Calculated properties

crystal  case  theory  result
second intermediate in the aqueous cleavage of the Si-Si bond of Si(OH)3-SiH2PH2 (a cluster model of phosphorus-doped silicon) by HF  3 further explicit waters, etchant at 1 mol/L, associative path; at this point: with the bond broken and a new group on the center  ωB97M-V/SMD//B3LYP-D4  IAO charge on the central Si atom 2.00 e; IAO charge on the leaving Si -0.16 e; Si-F WBO (newly formed bond) 0.62
the third transition state in the aqueous cleavage of the Si-Si bond of SiHF-Si on an edge of a ten-atom cage cut from silicon and capped with H, as on a (100) face (a cluster model of silicon) by HF2⁻ with NH4⁺  3 further explicit waters, etchant at 1 mol/L, its parts already together, associative path; at this point: Si-O forms and H transfer  ωB97M-V/SMD//B3LYP-D4  IAO charge on the central Si atom 1.36 e; IAO charge on the leaving Si -0.28 e; Wiberg bond index (WBI) for the incipient Si–O bond 0.04
second intermediate in the aqueous cleavage of the Si-H bond of Si(OH)3-H by water (helped by NH3)  3 further explicit waters, etchant at 1 mol/L, associative path; at this point: with the bond broken and a new group on the center  ωB97M-V/SMD//B3LYP-D4  IAO charge on the central Si atom 1.93 e; IAO charge on the leaving H -0.54 e
third transition state in the aqueous cleavage of the Si-H bond of SiH(SiH3)F-H (a cluster model of silicon) by OH⁻  3 further explicit waters, etchant at 1 mol/L, associative path; at this point: H transfer  ωB97M-V/SMD//B3LYP-D4  IAO charge on the central Si atom 1.27 e; IAO charge on the leaving H -0.46 e
third transition state in the aqueous cleavage of the Si-Si bond of SiF3-Si(OH)3 (a cluster model of silicon) by HF  3 further explicit waters, etchant at 1 mol/L, associative path; at this point: H transfer  ωB97M-V/SMD//B3LYP-D4  IAO charge on the central Si atom 2.06 e; IAO charge on the leaving Si 1.13 e
second intermediate in the aqueous cleavage of the Si-Si bond of SiH(OH)2-SiH3 (a cluster model of silicon) by OH⁻ with N(CH3)4⁺  3 further explicit waters, etchant at 1 mol/L, its parts already together, associative path; at this point: with the bond broken and a new group on the center  ωB97M-V/SMD//B3LYP-D4  IAO charge on the central Si atom 1.66 e; IAO charge on the leaving Si -0.29 e
third transition state in the aqueous oxidation of the Si-Ge bond of Si(OH)3-GeH3 (a cluster model of SiGe) by H2O2 with F⁻  3 further explicit waters, etchant at 1 mol/L, its parts already together, multistep oxidation; at this point: Ge-O forms, O-O breaks and H transfer  ωB97M-V/SMD//B3LYP-D4  IAO charge on the central Si atom 1.99 e; IAO charge on the leaving Ge -0.32 e
third TS in breaking the Si-Ge bond of the SiGe model cluster Si(GeH3)(OH)2-GeH3 with F⁻ ions in water  no further explicit waters, etchant at 1 mol/L, associative path; at this point: H transfer  ωB97M-V/SMD//B3LYP-D4  IAO charge on the central Si atom 1.59 e; IAO charge on the leaving Ge -0.10 e